Simulation summary

ZrSi2 in Cmcm, interstitial He, under 1 bar of He, if no compound forms by RPBE on rescaled r²SCAN geometries (remark: not checked against measurements) => log10 of the solubility in He atoms per host atom (100 °C) -50.2, log10 of the solubility in He atoms per host atom (400 °C) -31.0, log10 of the solubility in He atoms per host atom (800 °C) -22.0